Calculated properties

| crystal | symmetry | method | remark | mean distance between the W site and its first-shell neighbors [Å] |
|---|---|---|---|---|
| WMo₂SiN₂ | P4mm, No. 99 | r²SCAN | doubtful | 2.135 |